First-principles data

formula & symmetry & system & theory & remark & result \\
\hline
bare zinc-blende ZnS(110) & - & surface S atom (bonded to 3 O of the adsorbate; 1.1 Å above the adsorbate-free surface's top heavy atom) beside reacted O3 (split into 3 × O (on S and Zn)), coverage 0.82 per nm² & r²SCAN ΔSCF on r²SCAN+rVV10 geometries & its lab check passed, but had no case like this; other products may be lower & core-level S 2p3/2 binding energy (from the vacuum level of the adsorbate-free surface, calibrated to one measured line) 172.11 eV; core-level S 2p3/2 binding-energy shift (relative to the substrate's own line) 5.03 eV; initial-state part of the S 2p3/2 shift (relative to the substrate's own line) 3.60 eV; final-state (screening) part of the S 2p3/2 shift (relative to the substrate's own line) 1.43 eV \\
reaction Ru(dmbd)(CO)3* + O* → Ru(CO)3* + CH3C(CH2)C(CH3)CH2O* on Ru(10-15) precovered with 5.9 O per nm² & - & 1.69 nm² cell, dmbd: 2,3-dimethylbutadiene & harmonic transition-state theory on rev-vdW-DF2 & this method missed its lab check on clean surfaces' barriers; the layer rearranges into a higher form than its reference, and a lower one may exist; the search may have missed a lower arrangement of the layer; only an estimate, as no saddle converged; may be too fast, as any rise to the separated fragments isn't counted & log10 of the forward rate constant in s⁻¹ (200 °C, per site at unit coverages) -6.0; log10 of the forward rate constant in s⁻¹ (300 °C, per site at unit coverages) -2.0; log10 of the forward rate constant in s⁻¹ (400 °C, per site at unit coverages) 0.9 \\
the bcc Mo(001) / Cu-terminated θ-CuAl2(001) junction & - & listed from the bottom up, matched at 4:1 surface cells, strained by up to 2.5%, each crystal's close-packed rows turned from the last one's by 45° & PBEsol + Landauer transport & the same calculation in r2SCAN missed its lab check on sharp joins of pure metals; an idealized interface; a layer is distorted or partly rebuilt; a lower structure may exist & specific resistance 3.74 fΩ m²; mean electron reflection probability (incident from the lower Mo) 83.6 %; mean electron reflection probability (incident from the upper CuAl2) 80.0 %; Landauer conductance per area 0.2190 ×10¹⁵ S/m² \\
zircon (ZrSiO$_{4}$) & - & lanthanum-lanthanum pair (La$_{Zr}$–La$_{Zr}$), charge -1, spin 1/2, about Cs symmetry, nucleus: La with 8 O at 2.29 to 2.53 Å, part of the defect, 2.41 Å from the atom with the most spin & PBEsol on HSE06 geometries & - & net spin on the atom (in its Voronoi cell) 0.017 electrons \\
regular Si-Si bond with added H and Cl near the interface of Si4O5N2 on Si(001) & - & distance from interface 1 into the Si: 1.0 Å & HISS & one site in one model; the defect moves or rebonds away from this site; not checked against measurements & binding energy (positive if bound) relative to a free H atom and a free Cl atom (charge 0 before and after) 4.74 eV; binding energy (positive if bound) relative to a free H atom and a free Cl atom (Fermi level at the VBM of Si) 4.74 eV; binding energy (positive if bound) relative to a free H atom and a free Cl atom (Fermi level at mid-gap of Si) 4.74 eV; binding energy (positive if bound) relative to a free H atom and a free Cl atom (Fermi level at the CBM of Si) 4.74 eV \\
amorphous In-Zn mixed oxide with a molar In-to-Zn ratio of 5:1 & - & O atom (bonded to 3 In and 1 Zn; 3.11 Å from the defect) at an O vacancy holding two H (charge +2; as one H on metal and a hydroxyl; the missing O was bonded to 3 In; nearest metals In at 1.9 Å, In at 2.2 Å, In at 2.7 Å, In at 3.1 Å and In at 3.3 Å) & r²SCAN & such values missed their lab check; a learned potential made the glass & quadrupole coupling C_Q of ¹⁷O 2.21 MHz; field-gradient asymmetry η 0.41 \\
NH2 adsorbed on InP(100)-(2×2), ending in P dimers with one H each & - & coverage 0.72 per nm², intact & r²SCAN+rVV10 & a self-trapped state could be lower; the gap nearly closes, so it's sensitive to the cell and method; at best metastable, as a reacted form is lower in r2SCAN+rVV10 & shortest bond from adsorbate N to surface P 1.69 Å; largest change in N-H bond length on adsorption -0.015 Å \\
m-HfO$_{2}$ & - & barium-fluorine pair (Ba$_{Hf}$–F$_{O}$), 3-fold Hf-coordinated O site, mean distance 2.08 Å, total magnetic moment 1 μB for q = 0 and 0 μB for q = -1 & HSE & one charge is never the lowest (negative U); the host also self-traps holes; from an extrapolated curve; such barriers missed their lab check, and real ones can be far lower & classical capture barrier from the configuration-coordinate curves (hole capture at charge -1) 0.01 eV \\
N on Si's site with added H near the interface of pseudomorphic Si0.75Ge0.25 on Si(001) & - & 7.9 Å deep in Si$_{0.75}$Ge$_{0.25}$, measured from interface 1 & HISS & one site in one model; shallow levels aren't counted; the passivant doesn't stay bonded at the defect & stable charge across the gap of Si0.75Ge0.25 0.00 e \\
cristobalite-like GeSe$_{2}$ & I$\bar{4}$2d, tetragonal & nickel interstitial (Ni$_{i}$) & DD-RSH-CAM & - & distance from the Ni atom to its nearest neighbour, Se (charge +2) 2.50 Å; distance from the Ni atom to its nearest neighbour, Se (charge +1) 2.48 Å; distance from the Ni atom to its nearest neighbour, Se (charge -1) 2.36 Å \\
Sc-substituted GaAs (F-43m, 3.12% Sc occupancy on the Ga site, 6.9×10²⁰ cm⁻³) & - & non-SOC calculation, ordered array of neutral impurities, host at its undoped r2SCAN lattice constants & TASK on r²SCAN geometries & not checked against measurements & number of free carriers per dopant in the host's bands 0.00 \\
Al$_{2}$O$_{3}$ on (0001)-oriented GaN & - & O atom (bonded to 1 H at 0.97 Å and 2 Al at 1.81 to 1.89 Å; bonded to the added H; 3.1 Å into the amorphous Al2O3 from the interface at the Ga face (0001) of GaN) at an O vacancy with added H (charge +3; 2.7 Å into the amorphous Al2O3 from the interface at the Ga face (0001) of GaN) in a stack & HSE06 ΔSCF & atoms' shifts narrowly missed their lab check; one small model of the interface; the glass has partly ordered; includes a wider rearrangement of the stack; atoms move off their sites; the passivant doesn't stay bonded at the defect & core-level O 1s binding-energy shift (relative to the same atom without the defect) 3.97 eV \\
3.3 HF nm⁻² on initially bare hexagonal La$_{2}$O$_{3}$(0001) & - & 1.20 nm² supercell & HSE06//r²SCAN+rVV10 & a rebuilt layer, which a real surface needn't reach & highest occupied level of the slab's upper half (relative to vacuum) -5.12 eV; lowest unoccupied level of the slab's upper half (relative to vacuum) -0.92 eV \\
H-covered 4H-SiC(0001) face (H:Si = 1:1 in the top layer) after 3.1 H per nm² are replaced by Br & - & reaction H(surface) + 1/2 Br2(g) → Br(surface) + 1/2 H2(g), 0.98 nm² supercell & r²SCAN+rVV10 & this method missed its lab check on metals; on the hexagonally stacked one of this polytype's two terraces & mean reaction energy (from zero up to this coverage) -1.48 eV \\
bare tetragonal SrTiO3(001), SrO-ended & - & ordered monolayer of the carboxylic acid C11H5F17O2 (R-COOH → RCOO* + H*, R = 1H,1H,2H,2H-perfluorodecyl, H* on a surface anion), 2.2 molecules/nm², 2 per cell & rev-vdW-DF2 & this kind of calculation missed its lab check; such changes were mostly too negative & change in work function on coating (the step in the vacuum level, with no band bending) 1.60 eV \\
clean wurtzite ZnO(10$\bar{1}$0) & - & ordered monolayer of the carboxylic acid C3H6O2 (R-COOH → RCOO* + H*, R = ethyl, H* on a surface anion), 4.47 molecules/nm², 3 per cell & optB88-vdW on rev-vdW-DF2 geometries & this kind of calculation missed its lab check; such changes were mostly too negative & change in work function on coating (the step in the vacuum level, with no band bending) -0.53 eV \\
HfZrO$_{4}$ & Pc, monoclinic & lanthanum-strontium pair (La$_{Zr}$–Sr$_{Hf}$), ordered alloy, lowest-energy configuration for each charge state & HSE & not checked against measurements & relaxation volume (charge 0) 28.4 Å³ \\
β-Si3N4 & P63/m & C on Si's site next to Hf on Si's site, charge +1, spin 1/2, about C1 symmetry, nucleus: N with 2 Si at 1.70 to 1.71 Å and 1 Hf at 1.99 Å, 2.67 Å from the atom with the most spin & PBEsol on HSE06 geometries & the sign means little, as η is near 1 & quadrupole coupling eQVzz/h of ¹⁴N 0.89 MHz \\
near-interface N_O in an a-Al$_{2}$O$_{3}$/a-InGaZn$_{4}$O$_{7}$ stack & - & d = 0.3 Å from interface 1 into a-Al$_{2}$O$_{3}$, first shell 1 Al / 1 Ga / 2 Zn & HSE & one site in one model; a metastable level; includes a wider rearrangement of the stack; not converged with the cell's size; this method missed its lab check & transition level above valence band of amorphous Al2O3 (+1/0) 1.15 eV; transition level below conduction band of amorphous Al2O3 (+1/0) 4.29 eV \\
monoclinic Ga$_{2}$O$_{3}$ & - & tin-zinc pair (Sn$_{Ga}$–Zn$_{Ga}$), charge 0, on the Ga site with 6 O at 1.94 to 2.07 Å, atom: O with 1 Ga at 1.83 Å, 1 Sn at 1.99 Å and 1 Zn at 2.06 Å, 2.0 Å from the defect & PBEsol ΔSCF on r²SCAN geometries & such values missed their lab check & core-level O 1s binding-energy shift (relative to the same site in the perfect crystal) -0.05 eV; core-level O 1s binding-energy shift (relative to the mean over O's sites in the perfect crystal) -0.27 eV \\
amorphous In-Ga mixed oxide with a molar In-to-Ga ratio of 1:2 & - & Ga atom (with a share of the trapped electrons; neighbours O at 1.87, 1.97 and 2.11 Å; nearest metal In at 2.64 Å; 1.78 Å from the defect) at an O vacancy (charge 0; the missing O was bonded to 2 In and 1 Ga; nearest metals In at 1.6 Å, Ga at 1.8 Å, In at 2.7 Å, Ga at 3.0 Å and Ga at 3.3 Å) & LAK on r²SCAN geometries & such values missed their lab check; a learned potential made the glass & quadrupole coupling C_Q of ⁷¹Ga -36.7 MHz; field-gradient asymmetry η 0.35 \\
vacancy-compensated ZrO$_{2}$:Al (space group Pca21, 12.5 at.% Al on a cation basis, 3.12% of O sites empty, dopants filling neighboring cation planes ⊥ c in turn) & - & fully relaxed Zr$_{28}$Al$_{4}$O$_{62}$ supercell, single-domain, x_1 along the long axis and x_3 along P, with P referenced to fluorite & HSE & not checked against measurements; the polar phase is strongly distorted & piezoelectric constant d33,f of a clamped film (along c) -14.96 pm/V \\
reaction Si3H8* + Cl* → SiH3SiH2SiH2* + HCl* on Ni-terminated δ-Ni2Si(100) (axes b < a < c) precovered with 5.7 Cl per nm² & - & supercell area of 1.05 nm² & optB88-vdW//rev-vdW-DF2 & the same calculation in rev-vdW-DF2 missed its lab check on clean surfaces' barriers; the barrier may be too high, as the path starts above the reactants' lowest state; the layer rearranges into a higher form than its reference, and a lower one may exist; close to its periodic image, so may depend on the cell's size; the clean surface's value is doubtful & energy of the transition state less that on the clean surface, both relative to the gas 2.40 eV \\
Si$_{2}$H$_{6}$* → SiH$_{3}$SiH$_{2}$* + H* on acac-precovered Mo(110) (2.3 acac/nm²) & - & 1.75 nm² cell, acac: acetylacetonate & r²SCAN+rVV10//rev-vdW-DF2 & the same calculation in rev-vdW-DF2 missed its lab check on clean surfaces' barriers; an adsorbed state may be short-lived; the layer has a lower arrangement that the search missed; further bonds break past the saddle; the top lies below the separated reactants or products & reverse activation barrier from the separately adsorbed products 1.45 eV \\
F at the Σ9 (114)[1-10] symmetric tilt grain boundary in bcc W & - & interstitial, 4.69 solute atoms per nm² & LAK + Landauer transport & the same calculation in r2SCAN missed its lab check on pure metals' clean boundaries; the solute changed the boundary's structure; may not be converged & specific resistance added to the clean boundary's 0.55 fΩ m²; specific resistance 2.09 fΩ m²; mean electron reflection probability 61.5 %; Landauer conductance per area 0.2943 ×10¹⁵ S/m² \\
Si DB backed by three C atoms near the 4H-SiC(11$\bar{2}$0)/SiO$_{2}$ interface & - & 0.8 Å into the 4H-SiC from interface 1, total charge 0, reaction: Si-H + H2O → Si-OH + H2 & RPBE & one path at one site in one model; the products have a lower arrangement; not checked against measurements & energy of the final state relative to the neutral passivated site alone and H2O in the gas 1.76 eV \\
Mg2 supported on trimethylsilylated α-cristobalite SiO$_{2}$(101) with OSiMe3 and OH surface densities of 2.4 and 2.4 nm⁻², respectively & - & unreacted with the surface & GGA-PBEsol & the same calculation in r2SCAN+rVV10 missed its lab check; an atom lies within the surface & energy of the heaped or upright form less the flat-lying form -0.03 eV \\
rhombohedral YOF & - & substitutional gold impurity at the yttrium site (Au$_{Y}$) & HSE & spin-orbit coupling matters here, and is left out; less sure for a partly filled d or f shell; the host's gap may be too narrow & transition level above valence band (-2/-4) 5.32 eV; transition level below conduction band (-2/-4) 1.32 eV \\
clean Rh(111) surface & - & C atom (bonded to H, 2 C and Ru; C-C 1.41 to 1.43 Å, C-Ru 2.27 Å; one of 5 alike) of intact adsorbed RuCp2, adsorbed at an areal density of 1.01/nm² & PBEsol ΔSCF on r²SCAN+rVV10 geometries & not checked against measurements; partly dissociated, with a bond stretched by over 18%; at best metastable, as a reacted form is lower & core-level C 1s binding-energy shift (relative to C bonded to H, 2 C and Ru in gaseous RuCp2, after adding the adsorbate-free surface's work function) -0.39 eV \\
ZrO$_{2}$ + 3.12 at.% Sr + 6.25 at.% Nb (cation basis), orthorhombic Pbca, antipolar & - & relaxed lattice parameters and positions (zero stress), one Zr$_{29}$Nb$_{2}$SrO$_{64}$ SQS, no configurational averaging & r²SCAN+rVV10 & - & mean Bader charge of Nb 2.88 e; mean Bader charge of Zr 2.69 e; mean Bader charge of Sr 1.59 e; mean Bader charge of O -1.33 e \\
the reaction MoO2Br2(g) + 8/3 SiH3CH3(g) → MoSi2(s) + 2/3 SiBr3CH3(g) + 2 CO(g) + 7 H2(g) & - & - & RPBE//rev-vdW-DF2 & this method missed its lab check, putting depositions too far uphill & electronic reaction energy 2.81 eV; reaction free energy with each gas at 1 bar (200 °C) -1.09 eV; reaction free energy with each gas at 1 bar (300 °C) -1.75 eV; reaction free energy with each gas at 1 bar (400 °C) -2.42 eV \\
OsAl & Pm$\bar{3}$m, cubic & isolated [100] wire in vacuum, 0.48 nm in diameter,, Al$_{2}$Os$_{2}$ per period, 4 atoms in total & r²SCAN & - & share of the bulk's bonds lost in the ideal cut (bonds of up to 3.12 Å) 50 %; share of undercoordinated atoms in the ideal cut 100 % \\